We ran SevenNet-l3i5 (machine-learned potential) on a Ge-for-In substitution (Ge_In) in HfCoPtIn (R3m, rhombohedral) (1 in 8) and found that its substitution energy is -0.25 eV.
When an Ag-for-Pd substitution (Ag_Pd) in PdAl2 (Fm-3m, cubic) (1 in 8) is calculated with r²SCAN+rVV10, the substitution energy is 1.78 eV.
When a C-for-N substitution (C_N) in W2NCl8 (P-1, triclinic) (1 in 4) is calculated with BEEF-vdW (remark: doubtful: it includes the strain energy of another functional's geometry), the substitution energy is 1.80 eV.
When a Nb-for-Ti substitution (Nb_Ti) (site 2 of 2) in Ti4GaC2Se (P-6m2, hexagonal) (1 in 16) is calculated with MACE-MPA-0 (machine-learned potential), the substitution energy is 0.45 eV.